Task: estimate the PBEsol result for monoclinic CeIn8Pd2 (C2/m, no. 12).
Answer: average distance from In to its 7 nearest neighbors 2.979 Å